Simulation summary

Compound	Symmetry	System	Method	Remark	³⁵Cl isotropic HFCC [MHz]	Anisotropic ³⁵Cl hyperfine parameter b (A∥ = a + 2b) [MHz]
4H-SiC	P63mc, hexagonal	B–Cl complex (B_Si–Cl_C), 4H polytype, charge -1, spin 1/2, on the hexagonal site of C and the quasi-cubic site of Si, about C1 symmetry, nucleus: Cl with 2 Si at 2.14 to 2.44 Å and 1 B at 2.31 Å, part of the defect, 2.44 Å from the atom with the most spin	r²SCAN on HSE06 geometries	the isotropic part lacks core polarization; in a test radical the isotropic part was over 25% off the all-electron value	40.7	2.72
m-ZrO2	-	Ca–Cl complex (Ca_Zr–Cl_O), charge 0, spin 1/2, on the O site with 3 Zr at a mean 2.09 Å, about C1 symmetry, nucleus: Cl with 3 O at 2.43 to 2.68 Å, 3 Zr at 2.48 to 2.87 Å and 1 Ca at 2.59 Å, part of the defect, 2.43 Å from the atom with the most spin	DD-PBE0 on HSE06 geometries	this charge is never the stable one; the isotropic part lacks core polarization	54.8	28.0
α-Al2O3	R-3c	Cl on O's site next to Si on Al's site, charge +1, spin 1/2, about C1 symmetry, nucleus: Cl with 3 Al at 2.12 to 2.23 Å and 1 Si at 2.38 Å, part of the defect, 2.38 Å from the atom with the most spin	HSE06	this charge is never the stable one; the isotropic part lacks core polarization; in a test radical the isotropic part was over 25% off the all-electron value	72.2	10.9